DFT results

- K2NaAlH2F4 (I4/mmm): the Bethe-Salpeter equation (on r2SCAN's bands) binding energy of the lowest singlet exciton by the Bethe-Salpeter equation 1.613 eV, height of the first bright exciton above the lowest singlet 0.000 meV, separation of the lowest singlet from the first that isn't dark 0.000 meV, total oscillator strength of the first bright exciton 6.07 per nm³, best-polarised oscillator strength of the first bright exciton 18.2 per nm³, height of the lowest singlet exciton above the lowest triplet 1081.1 meV
- SnSb2Te4 (R3m), (11-20) surface: r2SCAN+rVV10 surface energy 0.5 J/m²
- Li2B (R3m): r2SCAN+rVV10 ratio of the second-greatest to the greatest of the three principal plasma energies 1, share of sunlight that a flat surface absorbs 25 %, transmittance of daylight through a film 10 nm thick 68 %, plasmonic quality −ε1/ε2 at 633 nm 2.97, reflectance at 633 nm 84 %, contrast of the reflectance between polarisations at 633 nm 1 points
- BaSm2PdO5 (P4/mbm): Boltzmann equation in r2SCAN share of the lattice thermal conductivity that is tunnelling between modes at 300 K by the Boltzmann equation in r2SCAN 13.00 %, ratio of the best direction's lattice thermal conductivity to the worst's at 300 K by the Boltzmann equation in r2SCAN 1.20, lattice thermal conductivity in its worst direction at 300 K by the Boltzmann equation in r2SCAN 3.04 W/(m K), mean width of the phonons, as a share of their frequency, in r2SCAN at 300 K 2.8 %, mean lattice thermal conductivity in r2SCAN at 300 K 3.24 W/(m K)
- K2NaAl3Sn15 (P1): r2SCAN+rVV10 shear modulus 22 GPa, Young's modulus 56 GPa
- LuMo5ReSe2S6 (P1): HSE06 calculated band gap 1.6 eV
- Zn2WMo2O8 (Cmc21): r²SCAN net magnetic moment 0.0 μB per atom
- Sr4Ti3TaO12 (Im-3m): r²SCAN formation energy -3.4 eV per atom
- AgBi3O6 (P21/c): r²SCAN bulk modulus 93 GPa
- BaZn2P2 (P-3m1): r²SCAN density 4.96 g/cm³, energy above competing phases 43 meV/atom, cohesive energy 3.15 eV/atom
- Mg6Zn3Ga (P63mc): r2SCAN, from the optical spectrum plasma energy of the free electrons 4.34 eV
- LuBi (P-6m2), temperature: 600, bands: hse06, doping: 20: Boltzmann transport with scattering in proportion to the density of states (r2SCAN's bands fitted to HSE06's, without spin-orbit coupling) Seebeck coefficient with 10²⁰ electrons per cm³ at 600 K, with scattering in proportion to the density of states 92 μV/K, Seebeck coefficient with 10²⁰ holes per cm³ at 600 K, with scattering in proportion to the density of states 26 μV/K
- Pb3Se2S (P-3m1): r2SCAN+rVV10 density 8.02 g/cm³, energy above competing phases 3 meV/atom, cohesive energy 3.63 eV/atom
- MgIn2SnN4 (Pmn21), (210) surface: r²SCAN surface energy 1.6 J/m²
- CdTe (cadmium telluride) (Pa-3), element: Te: r2SCAN+rVV10, harmonic root-mean-square displacement of Te along one axis at 298 K by r2SCAN with dispersion forces 0.124 Å
- Ca2YC6 (C2/m), (10-1) surface: r²SCAN surface energy 0.7 J/m²
- Cd3InAsS3 (P3m1): ensemble Monte Carlo (on r2SCAN's valleys corrected by HSE06) maximum drift velocity of electrons 1.92 10⁷ cm/s, field at which electrons reach 90% of their maximum velocity 25 kV/cm, electron mobility along the field by Monte Carlo 1000 cm²/(V s), mean velocity of electrons over their first 50 nm at 100 kV/cm 3.28 10⁷ cm/s
- WB6O12 (R-3): r²SCAN bulk modulus 40 GPa
- La4BiSe3 (Pm-3m): r2SCAN+rVV10, from the optical spectrum plasma energy of the free electrons 4.26 eV
- W2Tc5Ge2 (Cmcm): r²SCAN calculated band gap 0.0 eV
- BaTeO3 (R3m): r²SCAN electronic permittivity 4.46, lowest optical vibration at Γ 9 cm⁻¹, highest vibration at Γ, with the longitudinal shift 702 cm⁻¹, mean frequency of the polar vibrations 84 cm⁻¹
- LiGeTe2(012) surface (P-1): r²SCAN (remark: perhaps lowered by a distortion) surface energy 0.3 J/m²
- SnGeTeSe (R3m): HSE06 with spin-orbit coupling excess of the least direct gap over the band gap by HSE06 with spin-orbit coupling 0.06 eV, narrowing of HSE06's band gap by spin-orbit coupling 0.08 eV
- MnFeS2(11-20) surface (P-3m1): r²SCAN surface energy 0.5 J/m²
- Si2O(O2)3 (R-3m): r²SCAN formation energy -1.4 eV per atom
- 3R-tungsten disulphide (R3m): r2SCAN+rVV10 shear modulus 42 GPa, Young's modulus 102 GPa [experimental value: WS2 (P63/mmc): Young's modulus = 302.4 GPa (monolayer)]
- ScTaO4 (scandium tantalate) (Cmmm): HSE06 calculated least direct gap 4.20 eV
- Cr4Ti5GeO18 (P-1): r2SCAN+U calculated band gap 1.9 eV
- MgCoB4(121) surface (Pbam), treated as non-magnetic: r²SCAN surface energy 2.4 J/m²
- Be2MoO4(010) surface (Pnma): r²SCAN surface energy 0.6 J/m²
- Na2VO2F (C2/m): r2SCAN+U volume 11 Å³ per atom
- Au2SnSb (Pmmn): r²SCAN shear modulus 19 GPa, Young's modulus 53 GPa